Computed values

Task: estimate the DFT (r2SCAN) result for a substitutional vanadium impurity at the Si site paired with a substitutional P impurity at the C site in 4H-carborundum [P6_3mc, #186] (most favourable atomic arrangement for each defect charge) (remark: not checked against measurements).
Answer: V_rel (q = +1, EF = VBM) 13.5 Å3, ΔV_rel (q = +1, EF = EC) 13.8 Å3, dE_f/dε_∥ ((001) biaxial strain, tension positive, charge state +1, EF = E_VBM) -503 meV/%, strain derivative of the defect formation energy for uniaxial stress along [100] (tensile strain positive), charge state +1, EF at the VBM, minimum over defect orientations -202 meV/% and formation energy change per unit tensile strain under [100] uniaxial stress, highest value over orientations, q = +1, EF at the valence band maximum -200 meV/%